DFT results

DFT (PBEsol) gives the (101) face of tetragonal NbIr (space group P4/mmm) (slab thickness = 4.6 Å) (remark: doubtful: the cells may differ in a second way, such as a distortion that only some of them made, so their differences needn't come from the stated change) a specific surface energy of 2.41 J/m2.
r2SCAN meta-GGA gives monoclinic Ba₂Sr₂HfSnS₈ (space group Pm) a CBM effective mass of 0.82 m₀.
LDA+U gives S_O (site 3 of 3) in double perovskite Ca₂NiWO₆ (1/24 substitution) a cell spin magnetic moment of 8.001 μ_B and a maximum spin magnetic moment on a single atom of 1.737 μ_B.
HSE12s gives B19 TiAu a calculated bandgap energy of 0.00 eV.